Simulation summary

| formula | space group | case | functional | remark | result |
|---|---|---|---|---|---|
| a free-standing (11-20) film of 6 cation layers cut from α (corundum, R-3c) Al2O3 | - | indexed on a 4.8 × 4.8 × 13.0 Å cell, with 2 NH3 taken up on each face per 36 Å² cell | r2SCAN+rVV10 | not checked against measurements | effective CN in cation plane 1, numbered from the surface inward and averaged over both faces 5.2; effective CN in cation plane 2, numbered from the surface inward and averaged over both faces 5.8; effective CN in cation plane 3, numbered from the surface inward and averaged over both faces 5.8 |
| LuCoC2 | Amm2 | r2SCAN structure, axes a < b < c | r2SCAN with spin–orbit coupling + Boltzmann transport with a constant mean free path | the same calculation in r2SCAN missed its lab check; a component's sign depends on the scattering that is assumed; so anisotropic that a polycrystal's value can lie far from the mean | ordinary Hall coefficient R_0 at 295 K in a weak field parallel to a (negative for electron-like carriers) 8.04 ×10⁻¹⁰ m³/C; ordinary R_H at 295 K (H ∥ b, low-field limit, negative if electron-like) 1.70 ×10⁻¹⁰ m³/C; low-field ordinary Hall coeff. (295 K, B ∥ c, n-type negative) -6.05 ×10⁻¹⁰ m³/C; ordinary R_H at 295 K (low-field limit, directional average, negative if electron-like) 1.23 ×10⁻¹⁰ m³/C |
| HF-assisted hydrolysis of the Si–O bond in Si(CH3)(OH)2-OSiH3 (a low-k organosilicate cluster model) in aqueous solution | - | extra explicit H2O: 3, etchant: 1 mol/L, pathway: direct, no adduct | ωB97M-V/C-PCM//B3LYP-D4 | this method missed its lab check; the change with temperature is unreliable | decadic logarithm of the Eyring–Polanyi rate per bond in s⁻¹ at 80 °C with etchant at 1 mol dm⁻³ -4.3 |
| Cr-doped monoclinic Hf0.5Zr0.5O2 (P21/c) with Cr on 6.25% of cation sites and charge-compensating vacancies on 1.56% of O sites | - | stress-free, Hf15Zr15Cr2O63 SQS supercell, one configuration | DFT (LDA) | not checked against measurements | relative energy (polar Pca2_1 phase = 0) -40.0 meV per formula unit |
| interstitial C near the interface of SiO2 on the polar faces of 4H-SiC | - | 0.5 Å into the 4H-SiC from interface 1, the Si face, (0001), of 4H-SiC against SiO2, bonded to 2 C + 1 Si at charge +2, bonded to 1 C + 3 Si at charge -2 | HISS | one site in one model; shallow levels aren't counted; a lower state of another sort isn't counted | stable charge state in the p-type limit (E_F at the top of the 4H-SiC valence band) 2 e; q at E_F = E_CBM (4H-SiC) -1 e |
| AsLa5Pb3 | No. 193 | r2SCAN-relaxed structure | DFT (r2SCAN) | its Fermi surface is small, so slight doping could change this greatly | ballistic-limit conductance per cross-sectional area, current crossing the (0001) plane 0.0266 ×10¹⁵ S/m²; ballistic-limit conductance per cross-sectional area, current crossing the (10-10) plane 0.0199 ×10¹⁵ S/m²; ballistic-limit conductance per cross-sectional area, current crossing the (11-20) plane 0.0201 ×10¹⁵ S/m²; ballistic-limit conductance per cross-sectional area, current crossing the (10-11) plane 0.0241 ×10¹⁵ S/m² |
| CpH adsorbed on Si-terminated TiSi(210) (axes b < c < a) | - | - | RPBE//rev-vdW-DF2 | the same calculation in rev-vdW-DF2 missed its lab check | E_ads (negative if bound) 0.28 eV; formation energy ΔE_f with respect to gaseous CH4 and H2 6.78 eV |
| monoclinic zirconium oxide | No. 14 | substitutional lanthanum impurity at the zirconium site, charge 0, spin 1/2, about C1 symmetry, nucleus: Zr with 7 O at 2.06 to 2.26 Å, 6.83 Å from the atom with the most spin | hybrid DFT (HSE06) | a lower, rearranged state exists; the isotropic part is numerically unsure by about 3 MHz; the isotropic part lacks core polarization | ⁹¹Zr hyperfine interaction tensor eigenvalue closest to zero -1.45 MHz; ⁹¹Zr principal hyperfine coupling constant of intermediate magnitude -1.51 MHz; largest-magnitude principal value of the ⁹¹Zr hyperfine tensor -2.38 MHz |